Calculated properties

| crystal | symmetry | system | functional | theoretical minimum vertical band gap [eV] | measured |
|---|---|---|---|---|---|
| YSc2In2N5 | Cm | +4.5% (001) biaxial strain, out-of-plane dimension fixed | HSE06 hybrid DFT | 2.250 | - |
| AlSb | P4_2/mnm | - | sX-LDA | 1.252 | AlSb (F-43m): smallest direct gap 2.22 eV (300 K) |